Computed values

aqueous complexation reaction [Ru(H$_{2}$O)$_{6}$]2+ + C$_{2}$H$_{3}$N$_{3}$ = [Ru(C$_{2}$H$_{3}$N$_{3}$)(H$_{2}$O)$_{5}$]2+ + H$_{2}$O, ligand, in any protonation state: 1,2,4-triazole; DLPNO-CCSD(T)/CBS//B3LYP-D4 plus ωB97M-V/SMD solvation with no outer waters (remark: the same calculation in ωB97M-V/SMD missed its lab check; the method's mean absolute error on like measurements is 9.5 log units); lg K for complex formation at 25 °C 8.1
aqueous complexation reaction [Hg(H$_{2}$O)$_{6}$]2+ + C$_{2}$H$_{3}$N$_{3}$ = [Hg(C$_{2}$H$_{3}$N$_{3}$)(H$_{2}$O)$_{5}$]2+ + H$_{2}$O, ligand, in any protonation state: 1,2,4-triazole; DLPNO-CCSD(T)/CBS//B3LYP-D4 plus ωB97M-V/SMD solvation with no outer waters (remark: the same calculation in ωB97M-V/SMD missed its lab check; the method's mean absolute error on like measurements is 9.5 log units); lg K for complex formation at 25 °C 4.3
binding of NO$_{3}$⁻ to [Zn(NO$_{3}$)(H$_{2}$O)$_{5}$]⁺ in water to form [Zn(NO$_{3}$)$_{2}$(H$_{2}$O)$_{4}$] and H$_{2}$O, ligand, in any protonation state: nitrate; PBE0-D3(BJ)/SMD//B3LYP-D4 with 12 explicit outer waters (remark: the same calculation in ωB97M-V/SMD missed its lab check; the method's mean absolute error on like measurements is 2.2 log units); lg K for complex formation at 25 °C 2.0
[Cu(H$_{2}$O)$_{6}$]²⁺ + CN⁻ = [Cu(CN)(H$_{2}$O)$_{4}$]⁺ + 2 H$_{2}$O (aqueous), ligand, in any protonation state: cyanide; LC-ωPBE-D3(BJ)/SMD//B3LYP-D4 with no outer waters (remark: the same calculation in ωB97M-V/SMD missed its lab check; the method's mean absolute error on like measurements is 8.8 log units); lg K for complex formation at 25 °C 18.0
complexation equilibrium [Ni(H$_{2}$O)$_{6}$]²⁺ + C$_{7}$H$_{3}$NO$_{4}$²⁻ ⇌ [Ni(C$_{7}$H$_{3}$NO$_{4}$)(H$_{2}$O)$_{3}$] + 3 H$_{2}$O in water, ligand, in any protonation state: dipicolinate; LC-ωPBE-D3(BJ)/SMD//B3LYP-D4 with no outer waters (remark: the same calculation in ωB97M-V/SMD missed its lab check; the method's mean absolute error on like measurements is 8.8 log units); lg K for complex formation at 25 °C 22.0
CuF$_{2}$(H$_{2}$O)$_{4}$(aq) + F⁻ = CuF$_{3}$(H$_{2}$O)⁻ + 3 H$_{2}$O; LC-ωPBE-D3(BJ)/SMD//B3LYP-D4 with no outer waters (remark: the same calculation in ωB97M-V/SMD missed its lab check; the method's mean absolute error on like measurements is 8.8 log units); lg K for complex formation at 25 °C 12.7
the aqueous equilibrium [Ce(H2O)8]³⁺ + H2PO4⁻ ⇌ [Ce(H2PO4)(H2O)7]²⁺ + H2O, ligand, in any protonation state: phosphate; ωB97M-V/C-PCM//B3LYP-D4 with no outer waters (remark: the same calculation in ωB97M-V/SMD missed its lab check); lg K for complex formation at 25 °C 8.1
the aqueous equilibrium [Ni(H2O)6]²⁺ + C2O4²⁻ ⇌ [Ni(C2O4)(H2O)4] + 2 H2O, ligand, in any protonation state: oxalate; r2SCAN-D4/SMD//B3LYP-D4 with no outer waters (remark: the same calculation in ωB97M-V/SMD missed its lab check; the method's mean absolute error on like measurements is 8.8 log units); lg K for complex formation at 25 °C 15.9
complexation reaction [Ag(H$_{2}$O)$_{4}$]⁺ + I⁻ → [AgI(H$_{2}$O)] + 3 H$_{2}$O in water; ωB97M-V/SMD//B3LYP-D4 with 12 explicit outer waters (remark: this method missed its lab check; the method's mean absolute error on like measurements is 1.8 log units); lg K for complex formation at 25 °C 3.7; standard Gibbs free energy of reaction at 25 °C -20.8 kJ mol⁻¹
the aqueous equilibrium [Au(H2O)4]³⁺ + C2H3N3 ⇌ [Au(C2H3N3)(H2O)3]³⁺ + H2O, ligand, in any protonation state: 1,2,4-triazole; ωB97M-V/SMD//B3LYP-D4 with 12 explicit outer waters plus a DLPNO-CCSD(T) correction found without them (remark: the same calculation in ωB97M-V/SMD missed its lab check; the method's mean absolute error on like measurements is 2.3 log units); lg K for complex formation at 25 °C 10.3
reaction [Ga(H$_{2}$O)$_{6}$]³⁺ + C$_{5}$H$_{7}$O$_{2}$⁻ ⇌ [Ga(C$_{5}$H$_{7}$O$_{2}$)(H$_{2}$O)$_{4}$]²⁺ + 2 H$_{2}$O in aqueous solution, ligand, in any protonation state: acetylacetonate; LC-ωPBE-D3(BJ)/SMD//B3LYP-D4 with no outer waters (remark: the same calculation in ωB97M-V/SMD missed its lab check; the method's mean absolute error on like measurements is 8.8 log units); lg K for complex formation at 25 °C 25.1
the aqueous equilibrium [Ni(NH3)(H2O)5]²⁺ + NH3 ⇌ [Ni(NH3)2(H2O)4]²⁺ + H2O; PBE0-D3(BJ)/SMD//B3LYP-D4 with no outer waters (remark: the same calculation in ωB97M-V/SMD missed its lab check; the method's mean absolute error on like measurements is 8.8 log units); lg K for complex formation at 25 °C 5.8